First-principles data

formula  symmetry  case  theory  remark  ¹⁴N isotropic hyperfine coupling constant [MHz]  b(¹⁴N) in A∥ = a + 2b [MHz]
beta-Si3N4  P63/m  vacancy of N next to interstitial H, charge -1, spin 1/2, on the N site with 3 Si at a mean 1.74 Å, about C1 symmetry, nucleus: N with 3 Si at 1.71 to 1.77 Å, 3.91 Å from the atom with the most spin  r2SCAN on HSE06 geometries  this charge is never the stable one; in a test radical the isotropic part was over 25% off the all-electron value  26.4  1.94